compound	space group	system	theory	result
Ag2CdSiS2Se2	C2	-0.8% uniaxial strain along [010]	hybrid DFT (HSE06)	longest Cd–X distance (X = first-shell neighbor) 2.670 Å; average Poisson strain 0.329 %
Ag2CdZn3Ga2S8	P1	-1.5% uniaxial strain along [010]	DFT (r2SCAN)	longest Cd–X distance (X = first-shell neighbor) 2.537 Å; average Poisson strain 0.490 %
Cd1 In1 Li1 Se3	Cm, no. 8	+3% (010) biaxial strain	hybrid DFT (HSE06)	longest Cd–X distance (X = first-shell neighbor) 2.749 Å; lattice strain perpendicular to the (010) planes -1.853 %
Cd3 Hg2 Se2 Te3	Cm, no. 8	-0.8% (001) biaxial strain	DFT (r2SCAN)	longest Cd–X distance (X = first-shell neighbor) 2.824 Å; lattice strain perpendicular to the (001) planes 0.682 %
Cd4 S1 Se3 Te1 Zn1	C2, no. 5	under uniaxial strain of +1.6% in the [010] direction	DFT (r2SCAN)	longest Cd–X distance (X = first-shell neighbor) 2.799 Å; average Poisson strain -0.653 %